With MACE-MPA-0 (machine-learned potential), we obtain for Ti2N2Se (space group P-3m1) (on the lattice of Ti2N2S) an elastic constant C44 of 85.82 GPa, a Poisson's ratio (Voigt–Reuss–Hill average) of 0.335, a v_L (polycrystal) of 7.108 km/s, a transverse sound velocity v_t of the polycrystalline aggregate of 3.539 km/s and a Debye temperature derived from elastic moduli of 512.9 K.
Calculations on TiTe2 (titanium telluride) (space group P6_3mc) (on the lattice of ZrTe2) with mBEEF (remark: doubtful: the average over energy may be far from the value at the Fermi level itself, and can even change the other way) yield a density of states within about 0.2 eV of the Fermi energy of 0.458 states/eV per atom.
With DFT-r2SCAN, we obtain for ordered In0.75Ga0.25As (space group I4/mmm) (at 2 GPa) a volume of 21.5 A^3/atom.
With HSE06+D3, we obtain for CS2 (space group Cmce) (at 2 GPa) a calculated band-gap energy of 3.61 eV.